First-principles data

β-Si3N4(0001) with 6.0 NH2 and 6.0 NH per nm², band of the bend of NH bonded to two Si (the higher in wavenumber of 2 such; one mode per cell) at the reacting site before the step N-H* + SiMe2(NMe2)2 → N-SiMe(NMe2)2* + CH4, 1.5 nm² cell
functional: DFT (PBEsol)
remark: not checked against measurements; rough, from few k-points
infrared intensity (per cell, summed over both in-plane directions): 190 km/mol

amorphous SiO2 with 4.1 OH per nm², band of the C-H stretch of CH3 bonded to C (one mode per cell) at the reacting site before the step O-H* + O-Hf(NEtMe)3* → (O)2Hf(NEtMe)2* + HNEtMe (earlier: Hf(NEtMe)4 binds at O-H and loses NEtMe as HNEtMe), 1.5 nm² cell
functional: DFT (PBEsol)
remark: not checked against measurements; one small patch, and a learned potential made the glass; rough, from few k-points
infrared intensity (per cell, summed over both in-plane directions): 1.6 km/mol

fluorinated α-Al2O3(0001), with 15.3 bridging F per nm², band of the antisymmetric Al-F stretch of F bonded to two Al (mixed with the motion of the slab's own bonds; skeletal bend at Al bonded to three F and three O; the lower in wavenumber of 2 such; 8 modes per cell), 1.4 nm² cell
functional: DFT (PBEsol)
remark: not checked against measurements; less sure, as it couples to atoms that were held
infrared intensity (per cell, field normal to the surface): 0.0 km/mol

clean Si(001)-2×1, band of the bend of SiH bonded to three Si (2 modes per cell) at the reacting site after the step AsH3(g) → AsH2* + H* (at the two atoms of one dimer (bare Si and bare Si)), 2.4 nm² cell
functional: r2SCAN+rVV10
remark: not checked against measurements; this method's intensities are noisy on Si and Ge, and weak ones by twofold or more; the product may have lower forms
infrared intensity (per cell, field normal to the surface): 0.3 km/mol

hydroxylated monoclinic HfO₂(1̄11) with terminal and bridging OH densities of 2.3 and 2.3 nm⁻² respectively, band of the bend of OH bonded to two Hf (the lower in wavenumber of 2 such; one mode per cell) at the reacting site before the step O-H* + ZnEt2 → O-ZnEt* + C2H6, 1.3 nm² cell
functional: rev-vdW-DF2
remark: not checked against measurements
infrared intensity (per cell, field normal to the surface): 29 km/mol

AlN(101̄0) fully covered with Al–NH₂ and N–H groups (one adsorbate per top-layer Al or N), band of the wag of NH2 bonded to Al and Hf (mixed with the twist of NH2 bonded to Al and Hf; 2 modes per cell) at the reacting site after the step N-H* + Hf(NEtMe)4 → N-Hf(NEtMe)3* + HNEtMe, 0.9 nm² cell
functional: rev-vdW-DF2
remark: not checked against measurements; the product may have lower forms
infrared intensity (per cell, field normal to the surface): 55 km/mol

H–Ge(100)(2×1) with one Ge–H bond per dimer atom, band of the bend of GeH bonded to three Ge (4 modes per cell) at the reacting site before the step Ge-H* + HfCl4 → Ge-HfCl3* + HCl, 1.3 nm² cell
functional: DFT (PBEsol)
remark: not checked against measurements
infrared intensity (per cell, field normal to the surface): 0.5 km/mol

Ru(0001) with no preadsorbed species, band of the symmetric N-H stretch of NH2 bonded to two Ru (one mode per cell) at the reacting site after the step NH3 → NH2* + H* (NH3 dissociates at a bond to H), 1.0 nm² cell
functional: rev-vdW-DF2
remark: not checked against measurements; the product may have lower forms
infrared intensity (per cell, field normal to the surface): 0.9 km/mol